At the a model fitted to full electron-phonon transport (PBEsol, on bands fitted to HSE06's, with spin-orbit coupling) level, Li2Tl2GeTe4 [Fmm2] shows a maximum n-type power factor (direction-averaged, from a model fitted to full matrix elements) of 3.3 μW/(cm K²).